Crystal  Space group  Theory  Result  measured
Co3Y3Ge  Cmcm, no. 63  MACE-MPA-0 (machine-learned potential)  shear modulus (Hill average) 36.29 GPa; Young's modulus (Hill average) 95.53 GPa; Poisson's ratio (Hill average) 0.316; longitudinal speed of sound in a polycrystal 4.554 km/s; transverse speed of sound in a polycrystal 2.361 km/s; elastic Debye temperature 295.9 K  -
chalcopyrite CdSnAs2  I-42d  DFT (r2SCAN)  shear modulus (Hill average) 25.58 GPa; Young's modulus (Hill average) 66.46 GPa; elastic constant C11 77.58 GPa; elastic constant C12 43.81 GPa; elastic constant C13 44.44 GPa; elastic constant C33 75.45 GPa  Young's modulus 75.3 GPa